Calculations on CaGe2Ni (Cmcm, #63) with DFT (r2SCAN) yield a free-carrier plasma frequency of 4.9 eV, an rms Fermi velocity of 0.63 ×10⁶ m/s, a total DOS at the Fermi level (both spins) of 0.42 per eV per atom, a dimensionless electron–phonon coupling (EPC) strength λ of 0.43, an electron-phonon coupling parameter for transport of 0.46 and an energy below which phonons contribute 50% of the transport coupling constant λ_tr of 13 meV.

Calculations on kagome iron monostannide with DFT (PBEsol) yield a spin-resolved plasma frequency (majority channel) of 3.2 eV, a Fermi-level DOS of majority-spin electrons of 0.43 per eV per atom, an electron-phonon coupling strength in the majority-spin channel of 0.42, a transport e-ph coupling strength of majority-spin electrons of 0.44, a minority-spin plasma energy of 2.6 eV and a minority-spin electronic density of states N_↓(E_F) of 0.49 per eV per atom.

With DFT (r2SCAN), we obtain for HfNi2Si2 (I4/mmm, #139) a free-carrier plasma frequency of 5.5 eV, an rms Fermi velocity of 0.58 ×10⁶ m/s, an electron–phonon coupling-weighted log-average phonon energy ħω_log of 19 meV, a λ-weighted rms phonon frequency √⟨ω²⟩ of 26 meV, a λ⟨ω²⟩ of 200 meV² and a median phonon energy weighted by α²F(ω)/ω of 17 meV.

With DFT (r2SCAN), we obtain for InRh2Zr (I4/mmm, #139) an ω_p (E ∥ a) of 1.9 eV and a c-axis plasma frequency of 7.4 eV.

With DFT (r2SCAN), we obtain for BaIn4 (I4/mmm) an ω_p (E ∥ a) of 4.4 eV and a c-axis plasma frequency of 2.5 eV.

With DFT (r2SCAN), we obtain for AlRh4Si3 (R3, #146) a free-carrier plasma frequency of 3.1 eV, an rms Fermi velocity of 0.28 ×10⁶ m/s, a total DOS at the Fermi level (both spins) of 0.61 per eV per atom, a dimensionless electron–phonon coupling (EPC) strength λ of 0.72, an electron-phonon coupling parameter for transport of 0.77 and an energy below which phonons contribute 50% of the transport coupling constant λ_tr of 17 meV.

With DFT (r2SCAN), we obtain for marcasite-type ruthenium dinitride a free-carrier plasma frequency of 4.0 eV, an rms Fermi velocity of 0.41 ×10⁶ m/s, an electron–phonon coupling-weighted log-average phonon energy ħω_log of 35 meV, a λ-weighted rms phonon frequency √⟨ω²⟩ of 51 meV, a λ⟨ω²⟩ of 1600 meV² and a median phonon energy weighted by α²F(ω)/ω of 32 meV.

Calculations on BaGa4Pt2 (Immm, #71) with PBEsol + spin-orbit coupling yield a free-carrier plasma frequency of 4.8 eV, an rms Fermi velocity of 0.68 ×10⁶ m/s, a total DOS at the Fermi level (both spins) of 0.35 per eV per atom, a dimensionless electron–phonon coupling (EPC) strength λ of 0.36, an electron-phonon coupling parameter for transport of 0.36 and an energy below which phonons contribute 50% of the transport coupling constant λ_tr of 12 meV.

Calculations on AlIr2Nb (P4/mmm, #123) with PBEsol + spin-orbit coupling yield an ω_p (E ∥ a) of 6.3 eV and a c-axis plasma frequency of 6.4 eV.

Calculations on BaZnIn2Sn (I4mm) with PBEsol + spin-orbit coupling yield a free-carrier plasma frequency of 3.3 eV, an rms Fermi velocity of 0.73 ×10⁶ m/s, an electron–phonon coupling-weighted log-average phonon energy ħω_log of 8.8 meV, a λ-weighted rms phonon frequency √⟨ω²⟩ of 11 meV, a λ⟨ω²⟩ of 34 meV² and a median phonon energy weighted by α²F(ω)/ω of 8.9 meV.

With PBEsol + spin-orbit coupling, we obtain for Ge5Te6 (R-3m) an ω_p (E ∥ a) of 3.8 eV and a c-axis plasma frequency of 3.2 eV.

With DFT (r2SCAN), we obtain for ZrP2 (Pnma) a free-carrier plasma frequency of 2.3 eV, an rms Fermi velocity of 0.53 ×10⁶ m/s, an electron–phonon coupling-weighted log-average phonon energy ħω_log of 25 meV, a λ-weighted rms phonon frequency √⟨ω²⟩ of 29 meV, a λ⟨ω²⟩ of 150 meV² and a median phonon energy weighted by α²F(ω)/ω of 30 meV.